{"formula": "interstitial C at the asymmetric 52.2° grain boundary (3 -4 0)/(2 -11 10) (Σ75) in fcc Rh", "case": "site ranked 45 of 141 from the most stable by a learned potential, 0.92 solute atoms per nm²", "xc": "DFT (PBEsol)", "remark": "not checked against measurements", "ΔE_seg (reference: solute at its most stable site in bulk Rh, negative = favourable) [eV]": -0.21}
{"formula": "aqueous cleavage of the Si-O bond of SiH-O at a corner of the cage Si4O6, whose other corners bear H (a cluster model of hydrogen silsesquioxane) by water (helped by H3PO4)", "case": "3 additional explicit water molecules, 1 M etchant, associative mechanism", "xc": "LC-ωPBE-D3(BJ)/SMD//B3LYP-D4", "remark": "this method missed its lab check", "G(INT3, adduct) − G(separated reactants) at 25 °C [kJ mol⁻¹]": 35.2, "Gibbs energy of the fourth transition state relative to the separated reactants (Si-O breaks and 3 H transfers, 25 °C) [kJ/mol]": 43.7, "ΔG_PC relative to isolated reactants (T = 25 °C) [kJ mol⁻¹]": -53.6}